Computed values

Task: estimate the rev-vdW-DF2 result for atomic C adsorbed on Al/Co-terminated CoAl(110) precovered with 6.6 Al(CH3) per nm² (0.91 nm² cell).
Answer: shortest C–Co bond length between adsorbate and surface 1.74 Å and shortest C–Al bond length between adsorbate and surface 2.06 Å

Task: estimate the r2SCAN+rVV10 result for the reaction Si-Si + H2 → Si-H + H-Si of one molecule with one Si-Si bond in a-SiOₓ (x = 1.5, Si44O66 model) (at one 2.36 Å bond picked for a low transition state, with the attacked Si bonded to 2 O and 2 Si, and the leaving Si to 2 O and 2 Si at angles of 97°, 115° and 117° to the bond) (remark: this method missed its lab check on reaction energies; the glass is a bond-switching model).
Answer: reaction free energy ΔG (T = 25 °C, p = 1 bar for each gas) 1.07 eV, reaction free energy ΔG (T = 400 °C, p = 1 bar for each gas) 1.58 eV and reaction free energy ΔG (T = 900 °C, p = 1 bar for each gas) 2.26 eV

Q: What does HSE06 give for a titanium-for-hafnium substitution complexed with an yttrium-for-hafnium substitution in HfO2 (space group Pca21) (charge 0, spin 1/2, about C1 symmetry) (remark: a lower, rearranged state exists; the electron may be partly the host's own)?
A: The net spin magnetization summed over all Hf sites is -0.02 electrons, the net spin magnetization summed over all O sites is 1.06 electrons, the net spin magnetization summed over all Ti sites is -0.04 electrons and the net spin magnetization summed over all Y sites is 0.00 electrons.

Q: What does rev-vdW-DF2 give for the band of the rock of CH3 bonded to N (mixed with the antisymmetric N-C stretch of CH3 bonded to N; the 4th highest in wavenumber of 4 such; one mode per cell) at the reacting site before the step NMe2* → MeN=CH2* + H* (earlier: NMe2 is adsorbed alone) on uncovered (110) face of molybdenum (1.1 nm² cell) (remark: such values missed their lab check in r2SCAN+rVV10)?
A: The ω_harm is 994 1/cm.

Task: estimate the rev-vdW-DF2 result for a single Mo_N substitution in the top atomic plane of the N-terminated (10-11) surface of ε-TaN (Mo relaxes off the site) (remark: this method missed its lab check on pure metals; reference state: metastable, as a structure with a displaced host atom lies over 1 eV lower).
Answer: segregation energy relative to the equivalent site 4.8 Å below the surface (negative if this site is favored) -5.09 eV

Q: What does r2SCAN give for a molybdenum-for-rhodium substitution in AlRh (space group Pm-3m) (rich limits set by the pure elements or spontaneous vacancies, ignoring other compounds) (remark: not checked against measurements)?
A: The Mo impurity formation energy in the Rh-rich limit, referenced to bulk Mo is 2.05 eV and the Mo impurity formation energy in the Al-rich limit, referenced to bulk Mo is 0.26 eV.

Q: What does HISS give for a Si vacancy near the interface in a ZrO2/SiO2/Si(001) stack (1.7 Å into the Si from interface 1, the upper (001) face of Si against SiO2, at a site bonded to 4 Si) (remark: one site in one model; a nearby site is lower; a lower state of another sort isn't counted; the defect moves or rebonds away from this site; includes a wider rearrangement of the stack; the same calculation in HSE06 missed its lab check)?
A: The spacing of the (q/q−1) and (q+1/q) charge transition levels, U_eff = ε(q/q−1) − ε(q+1/q), at q = +1 is 0.68 eV and the spacing of the (q/q−1) and (q+1/q) charge transition levels, U_eff = ε(q/q−1) − ε(q+1/q), at q = 0 is 0.14 eV.

Task: estimate the PBEsol result for the band of the antisymmetric Ti-O stretch of O bonded to C and Ti (mixed with the O-C stretch of CH3 bonded to O; one mode per cell) at the reacting site after the step Hf-O-H* + Ti(OMe)4 → Hf-O-Ti(OMe)3* + MeOH (earlier: HfCl4 binds at O-H and loses Cl as HCl, then H2O replaces the grafted group's Cl with OH, releasing HCl (three times)) on α-cristobalite SiO2(101) surface with 4.9 single silanol groups per nm² (1.6 nm² cell) (remark: not checked against measurements; the product may have lower forms; rough, from few k-points).
Answer: integrated IR absorption intensity per cell, summed over both in-plane polarisations 53 km/mol

Task: estimate the r2SCAN on r2SCAN+rVV10 geometries result for a C atom (bonded to 2 H and 2 C; C-C 1.50 to 1.52 Å) of intact adsorbed Ru(EtCp)2 on pristine (0001) facet of β-phase Si3N4 (coverage 0.67 per nm²) (remark: the surface is metastable, as it has a lower form; partly dissociated, with a bond stretched by over 18%).
Answer: C Bader charge (ground state) 0.07 e, Bader charge of C with the core hole (hole charge included) -1.11 e and Bader electrons gained by the adsorbate upon core-hole creation (overestimates the charge transfer) 0.27

Task: estimate the harmonic transition-state theory on r2SCAN+rVV10//rev-vdW-DF2 result for the surface reaction Al(CH3)2Cl(a) → Al(CH3)Cl(a) + CH3(a) on Al-terminated Al3Ti(110) with F preadsorbed at 15.0 atoms nm⁻² (1.4 nm² cell) (remark: the same calculation in rev-vdW-DF2 missed its lab check on clean surfaces' barriers; the layer has a lower arrangement that the search missed; the barrier may be too high, as the path starts above the reactants' lowest state; the surface itself rearranges; the layer rearranges into a higher form than its reference, and a lower one may exist; may include a further rebuilding of the surface; may be too fast, as any rise to the separated fragments isn't counted).
Answer: log10 of the reactive uptake coefficient at 300 °C, excluding site blocking by the layer -8.8

Q: What does r2SCAN give for S on N's site next to interstitial F in wurtzite GaN (space group P63mc) (charge 0, Cs symmetry, local vibrational mode: the 4th highest of 7, in a phonon gap) (remark: its lab check passed, but had no case like this)?
A: The harmonic vibrational wavenumber is 403 1/cm.

Q: What does HSE06 on r2SCAN geometries give for a Zn atom (neighbours O at 1.93, 2.01 and 2.06 Å; H at 1.89 Å; nearest metal In at 2.79 Å; 1.77 Å from the defect) at an O vacancy holding one H (charge 0; as H on metal; the missing O was bonded to 3 In and 1 Zn; nearest metals Zn at 1.8 Å, In at 1.9 Å, In at 2.3 Å, In at 2.3 Å and Ga at 3.5 Å) in amorphous InGaZnO4 (remark: a learned potential made the glass; it may ionize in a larger cell; this form is never the stable one in HSE06)?
A: The site-projected s spin magnetisation (PAW sphere) is 0.024 electrons, the np↑ − np↓ within the atomic PAW sphere is 0.021 electrons and the local d spin magnetization in the PAW sphere is 0.013 electrons.

Q: What does r2SCAN give for an ordered substitutional alloy with Zn occupying 1/16 of the Ru sites in Ru (space group P63/mmc) (neutral Ru15Zn cell of symmetry P-6m2, in tension along [0001], other stresses relaxed) (remark: run without spin, though a magnetic state lies lower at the highest stress)?
A: The E_strain at tensile strain ε = 1% is 2.0 meV per atom, the E_strain at tensile strain ε = 2.5% is 12.2 meV per atom, the E_strain at tensile strain ε = 5% is 46.2 meV per atom, the E_strain at tensile strain ε = 7.5% is 96.8 meV per atom, the E_strain at tensile strain ε = 10% is 157.3 meV per atom and the E_strain at tensile strain ε = 12.5% is 220.2 meV per atom.

Q: What does LDA on PBEsol geometries give for random vacancies on the Al sublattice of AlRu (space group Pm-3m) (6.1 per 100 lattice sites, or 12% of the Al sites, begun with parallel moments) (remark: relaxed without spin)?
A: The g(EF), electronic density of states per atom at the Fermi level is 0.87 states/(eV atom).

Q: What does TASK on r2SCAN geometries give for N-doped Si3Ge (P-4m2, 1.56% of Ge sites substituted, 1.9×10²⁰ cm⁻³) (ordered alloy, periodic array of neutral dopants, at the undoped r2SCAN lattice, site symmetry m, no spin-orbit coupling) (remark: not checked against measurements; another form is close in energy, and other methods may prefer it)?
A: The ΔE on doping of the lowest split CBM level (minority spin) is -0.048 eV, the spectral weight of the lowest level of the split conduction band edge (minority spin) is 82 %, the ΔE_CBM (doped − undoped, 2nd-lowest sublevel, minority spin) is 0.233 eV and the spectral weight of the next-to-lowest minority-spin level formed by the splitting of the bottom of the conduction band is 14 %.

Task: estimate the RPBE at r2SCAN's lattice result for a nitrogen-for-phosphorus substitution complexed with a silicon-for-gallium substitution in 3C-GaP (charge -1, Cs symmetry, local vibrational mode: the 3rd highest of 8, in a phonon gap) (remark: its lab check passed, but had no case like this).
Answer: harmonic frequency calculated in the 64-atom host supercell with one k-point 313 1/cm

Q: What does DD-RSH-CAM give for a scandium-for-zirconium substitution in monoclinic ZrO2 (remark: less sure for a partly filled d or f shell; this method missed its lab check)?
A: The transition level ε(+1/−1) measured from the VBM is 1.71 eV and the transition level ε(+1/−1) measured down from the CBM is 4.62 eV.

Task: estimate the r2SCAN+rVV10 result for ZrO2 (polar orthorhombic Pca2₁) doped with La on 6.25% of the cation sublattice and charge-balanced by vacancies on 1.56% of O sites ((001) film at -1% biaxial strain, one quasi-random Zr30La2O63 cell, uniform polarization reversal with oxygen crossing the cation planes, through Pbcm).
Answer: mean anion displacement relative to the cations 0.699 Å and average dynamical charge per anion along the switching path -2.00 e

Q: What does r2SCAN+rVV10 give for a surface Rh atom (bonded to 9 Rh, and to N of the adsorbate; 0.1 Å above the adsorbate-free surface's top heavy atom; one of 2 alike) beside the adsorbed product of the step SiMe3(NMe2) → SiMe3* + NMe2* on uncovered (111) face of rhodium (coverage 1.01 per nm²) (remark: the product may have lower forms)?
A: The lower end of the Rh–Rh bond-length range is 2.61 Å, the d_max(Rh–Rh) is 2.77 Å and the distance from surface Rh to the bonded N atom of the adsorbate is 2.09 Å.

Q: What does G0W0@ωB97X-D3(BJ)//ωB97X-D3(BJ) give for gaseous Ni(CO)(PH3) (name: carbonyl(phosphine)nickel) (remark: not checked against measurements)?
A: The binding energy of the occupied level numbered 1 from the HOMO, degenerate sets counted once is 6.7 eV, the binding energy of the occupied level numbered 2 from the HOMO, degenerate sets counted once is 6.8 eV, the binding energy of the occupied level numbered 3 from the HOMO, degenerate sets counted once is 7.3 eV, the binding energy of the occupied level numbered 4 from the HOMO, degenerate sets counted once is 11.9 eV, the binding energy of the occupied level numbered 5 from the HOMO, degenerate sets counted once is 14.6 eV and the binding energy of the occupied level numbered 6 from the HOMO, degenerate sets counted once is 14.8 eV.

Task: estimate the transition-state theory on RPBE//r2SCAN+rVV10 result for the ligand transfer Cl* + HCOOH → HCOO* + HCl, which hands HCOO to a top La atom (originally bonded to 8 Cl) on LaCl3(10-10) slab (1.96 nm² cell) (remark: r2SCAN+rVV10 missed its lab check on barriers).
Answer: base-10 logarithm of the forward rate per unoccupied site in s⁻¹, from the gas at 1 Torr, 150 °C -7.2, base-10 logarithm of the forward rate per unoccupied site in s⁻¹, from the gas at 1 Torr, 250 °C -5.6, base-10 logarithm of the forward rate per unoccupied site in s⁻¹, from the gas at 1 Torr, 350 °C -4.5, log10 of the kinetic constant in s⁻¹ for the adsorbed molecule passing over the barrier at 150 °C -0.7, log10 of the kinetic constant in s⁻¹ for the adsorbed molecule passing over the barrier at 250 °C 1.9 and log10 of the kinetic constant in s⁻¹ for the adsorbed molecule passing over the barrier at 350 °C 3.6

Task: estimate the r2SCAN result for lanthanum diffusing by the vacancy mechanism in HfN (space group Fm-3m) (on Hf's site, paired with a vacancy of Hf) (remark: this method missed its lab check).
Answer: activation energy of diffusion at a fixed vacancy concentration 4.43 eV

Q: What does optB88-vdW on rev-vdW-DF2 geometries give for an ordered monolayer of the thiol C12H10S (R-SH → RS* + ½ H2, R = biphenyl-4-yl) on clean Co(0001) single-crystal surface (3.17 molecules per nm², 1 per cell) (remark: not checked against measurements)?
A: The energy of reaction per attached molecule starting from the unfunctionalised substrate and the gas (negative if downhill) is -2.59 eV.

Task: estimate the r2SCAN+rVV10 result for the etch step (*Ge)2GeBr2 → the surface without it + GeBr2(g) (GeBr2 leaving; once the site has reacted with 1 HBr) on Ge(111) with a single bromine atom chemisorbed on each first-layer germanium atom (1.25 nm² cell) (remark: includes the relief of any strain from the step before; includes the strain of a crowded layer).
Answer: Δμ per cell along the outward normal (final minus initial surface, any gaseous product removed) -0.01 e Å